At the r2SCAN level, the (100) surface plane of Ga₃PtMg (space group I4mm) (5.7 Å thick) shows a mean nearest-neighbour distance of 2.531 Å, an extent of the slab's atomic coordinates along the surface normal of 4.393 Å and a minimum interatomic distance of 2.443 Å.
At the r2SCAN level, the (101̄0) surface plane of RuB (space group P6₃/mmc) (7.4 Å thick) shows a mean nearest-neighbour distance of 2.123 Å, an extent of the slab's atomic coordinates along the surface normal of 6.057 Å and a minimum interatomic distance of 2.093 Å.
According to r2SCAN, the (10-10) surface of Mg3Y3CuSi2 (space group P-62m) (12.4 Å film) has a mean nearest-neighbour distance of 2.799 Å, an extent of the slab's atomic coordinates along the surface normal of 11.23 Å and a minimum interatomic distance of 2.682 Å.
According to PBEsol, a (010) film of PtZr₂Ge (≈8-Å-thick layer with the outermost Pt substituted by Ag, indices in the ordered crystal's lattice basis) has a mean nearest-neighbour distance of 2.656 Å, an out-of-plane distance between the outermost atoms of 6.195 Å and a nearest-neighbor distance between a substituted site and the rest of the film of 2.830 Å.
At the r2SCAN level, the (100) surface plane of InNi₂Lu₂ (space group P4/mbm) (7.2 Å thick) shows a mean nearest-neighbour distance of 2.597 Å, an extent of the slab's atomic coordinates along the surface normal of 5.929 Å and a minimum interatomic distance of 2.499 Å.
According to HSE06, the (001) surface plane of Mg₂GeO₄ (space group Fddd) (10.8 Å thick) has a mean nearest-neighbour distance of 1.821 Å, an extent of the slab's atomic coordinates along the surface normal of 9.596 Å and a minimum interatomic distance of 1.740 Å.
According to r2SCAN, the (111) surface plane of In₂Y₆C (space group Fm3̄m) (22.4 Å thick) has a mean nearest-neighbour distance of 2.635 Å, an extent of the slab's atomic coordinates along the surface normal of 19.97 Å and a minimum interatomic distance of 2.377 Å.
At the PBEsol level, the (101) surface of Hf5NbFe4 (space group P4/mmm) (6.1 Å film) shows a mean nearest-neighbour distance of 2.455 Å, an extent of the slab's atomic coordinates along the surface normal of 5.658 Å and a minimum interatomic distance of 2.239 Å.
At the r2SCAN level, the (0001) surface plane of InPt₃ (space group P6₃/mmc) (9.2 Å thick) shows a mean nearest-neighbour distance of 2.806 Å, an extent of the slab's atomic coordinates along the surface normal of 7.201 Å and a minimum interatomic distance of 2.795 Å.
According to HSE06+D3, a sheet of Tl2O2ClBr (space group Pmm2) (2 layers) has a mean nearest-neighbour distance of 2.350 Å, an out-of-plane distance between the outermost atoms of 14.66 Å and a mean interlayer distance of 8.719 Å.
At the r2SCAN level, the (112̄0) surface plane of GaCuAu₂Sc₄ (space group R3̄m) (4.7 Å thick) shows a mean nearest-neighbour distance of 2.698 Å, an extent of the slab's atomic coordinates along the surface normal of 2.664 Å and a minimum interatomic distance of 2.620 Å.
According to PBEsol, the (101) surface plane of Fe₂SrP₂ (space group I4/mmm) (3.6 Å thick) has a mean nearest-neighbour distance of 2.363 Å, an extent of the slab's atomic coordinates along the surface normal of 2.580 Å and a minimum interatomic distance of 2.188 Å.
At the r2SCAN level, the (101̄0) surface plane of Sn₆Au₃Ni₂Pd (space group P3̄m1) (3.6 Å thick) shows a mean nearest-neighbour distance of 2.596 Å, an extent of the slab's atomic coordinates along the surface normal of 2.171 Å and a minimum interatomic distance of 2.533 Å.
At the r2SCAN level, the (001) surface plane of ordered Mg₀.₈Zn₀.₂In (space group P1̄) (13.5 Å thick) shows a mean nearest-neighbour distance of 2.993 Å, an extent of the slab's atomic coordinates along the surface normal of 11.97 Å and a minimum interatomic distance of 2.924 Å.
At the PBEsol level, the (11-20) surface of In5Te2Se2S (space group R3m) (6.2 Å film) shows a mean nearest-neighbour distance of 2.775 Å, an extent of the slab's atomic coordinates along the surface normal of 4.563 Å and a minimum interatomic distance of 2.590 Å.
According to r2SCAN, the (010) surface plane of Sn₃CuNi₃ (space group Cm) (4.0 Å thick) has a mean nearest-neighbour distance of 2.440 Å, an extent of the slab's atomic coordinates along the surface normal of 2.434 Å and a minimum interatomic distance of 2.368 Å.